Crystal	Symmetry	Case	Functional	Remark	Work function [eV]
LaPtGa₂Al(100) surface	Imm2, no. 44	17.0 Å slab	hybrid DFT (HSE06)	-	4.05
Y3Rh2Sn	-	(101) film, about 10 Å thick (on the ordered crystal's own axes), with Ir for the outermost Rh	mBEEF	-	3.39
Pt₂PdIn₄(101̄1) surface	R3̄m, no. 166	7.2 Å slab	HISS	-	4.29
Zr2Co2Al	Immm	(010) surface, 7.8 Å film	HISS	-	3.80
La₂RhAs₂(112̄0) surface	P6₃/mmc, no. 194	4.2 Å slab	rev-vdW-DF2	doubtful	3.67
PdIn2	Fm-3m	(111) surface, 11.0 Å film	r2SCAN+D3(BJ)	-	4.03
ZrRh₂(100) surface	Pnma, no. 62	11.1 Å slab	hybrid DFT (HSE06)	-	3.77
TiPdAu₂(100) surface	Pmmn, no. 59	9.4 Å slab	DFT (r2SCAN)	-	4.84
Ni₃CuSn₃(010) surface	Cm, no. 8	6.1 Å slab	r2SCAN+rVV10	-	4.54
La₅Ir₂Zn₅(100) surface	C2/m, no. 12	11.5 Å slab	DFT (r2SCAN)	-	2.61
Ag₃Cu₂Al₂(112̄0) surface	R3m, no. 160	4.2 Å slab	DFT-PBEsol	-	4.54
Ga₃NPSb(100) surface	Imm2, no. 44	3.7 Å slab	DFT-PBEsol	doubtful	4.38
Y2RhSn	P21/m	(100) surface, 5.8 Å film	HISS	-	3.93
Ti₄MnSe₈(001) surface	F4̄3m, no. 216	5.2 Å slab	DFT-PBEsol	-	4.72
Z phase (TaCrN)	-	(110) surface, 8.5 Å slab	DFT-PBEsol	-	3.81
BaIr2B2	I4/mmm	(101) surface, 3.7 Å film	DFT-PBEsol	-	4.41
MgCu₅	-	film, in (110) orientation,, ≈10-Å-thick layer, film plane {311} in the underlying cubic frame	SOGGA	-	4.45
AlTiSiN(112̄0) surface	P6₃mc, no. 186	5.7 Å slab	DFT (r2SCAN)	doubtful: a label or description may not fit the structure that was computed	3.72
MoPAs(110) surface	C2/m, no. 12	11.8 Å slab	DFT (LDA)	-	5.04
La₄GeSb	-	film, in (001) orientation,, ca. 9 Å thick, in the ordered crystal's own setting, outermost Sb sites occupied by Bi	DFT-PBEsol	-	3.58
MoPt6Ni5	-	(001) film, about 11 Å thick ({110} on the underlying tetragonal axes), with Pd for the outermost Ni	DFT (r2SCAN)	doubtful	5.07
Ni₂Se₃(101̄1) surface	R3̄c, no. 167	7.5 Å slab	HISS	-	5.70
Mo₂SSe₂Te	-	substitutional antimony impurity at the selenium site (site 2 of 2) in a sheet, sublattice concentration 1/12	r2SCAN+D3(BJ)-ATM	doubtful	4.83
Ca₂Ni(010) surface	Pnma, no. 62	9.9 Å slab	DFT (LDA)	-	3.14
ZrTaIr₂(110) surface	P4/mmm, no. 123	6.3 Å slab	DFT (r2SCAN)	-	4.13
ordered Mg₂.₅Zn₀.₅Ag₂(110) surface	P4/mmm, no. 123	9.4 Å slab	DFT (r2SCAN)	doubtful	4.04
Sc₆Ga₂N(111) surface	Fm3̄m, no. 225	10.0 Å slab	HSEsol	-	3.88
Mn4Co3Ni	I4/mmm	(100) surface, 8.0 Å film	hybrid DFT (HSE06)	-	4.04
Co₃Zn(112̄0) surface	R3̄m, no. 166	7.5 Å slab	DFT-PBEsol	-	4.48
Ti₃N(101̄0) surface	R3̄c, no. 167	7.3 Å slab	DFT-PBEsol	-	3.24
Na₃CrO₄(100) surface	I4̄2m, no. 121	10.0 Å slab	DFT-PBEsol	-	2.89
V₂Sn(101) surface	I4/mmm, no. 139	12.1 Å slab	DFT (r2SCAN)	-	3.42